DFT results

1. ordered Ba0.25Sr0.75ClBr (space group I4mm, No. 107): SG4 ε_∞ (isotropic average) 3.152, isotropically averaged refractive index n(λ → ∞) 1.775, signed birefringence (n_ε − n_ω) -0.010
2. Pd1 V1 (space group Pmma, No. 51): hybrid DFT (HSE06) E_form -0.2 eV atom⁻¹